First-principles data

Calculations on an O atom (bonded to 2 In, 1 Ga and 1 Zn; to 1 In, 1 Ga and 1 Zn without the defect; 2.62 Å from the defect) at interstitial H (charge -1; as a hydroxyl; nearest metals In at 2.5 Å, Ga at 2.5 Å, Ga at 2.6 Å, Zn at 2.6 Å and In at 3.1 Å) in InGaZnO4 in a low-density amorphous state at 5.53 g/cm³ with r2SCAN meta-GGA (remark: such values missed their lab check; a learned potential made the glass; metals trap two of the electrons, and in HSE06 such forms are almost never as stable as charge +1; includes a lasting rearrangement of the glass; the sign means little, as η is near 1) yield a ¹⁷O C_Q of -2.60 MHz and a quadrupolar asymmetry parameter ηQ of 0.99.